DFT results

Crystal; Space group; Functional; Result
Ba4Ge5Si2; P2/m; r2SCAN; C46 -2.2 GPa
FeRhPt2; P4/mmm; r2SCAN; calculated band gap in the presence of spin-orbit coupling 0.00 eV
MgPt4Ge2; P4_2/mnm; r2SCAN; "Re(ε) at 633 nm -1.1; imaginary dielectric function ε_2(633 nm) 20"
sodium lanthanum double sulfate (NaLa(SO4)2); P-1; r2SCAN + spin-orbit coupling; "energy separation of the spin-split valence bands 0.00 meV; valence-band spin-splitting coefficient α 0.00 eV Å; spin-orbit-induced spin splitting in the conduction band 0.00 meV; coefficient α of the linear-in-k spin splitting in the conduction band 0.00 eV Å"